DFT results

Compound	Space group	Theory	Bulk elastic modulus [GPa]
Pt3Pd2	P-3m1	SevenNet-l3i5 (machine-learned potential)	197